Formula & Theory & Reaction enthalpy at 298 K [eV] \\
\hline
reaction RuCp2(g) + 10 O2(g) → Ru(s) + 10 CO2(g) + 5 H2(g) & CCSD(T) with measured sublimation enthalpies & -43.27 \\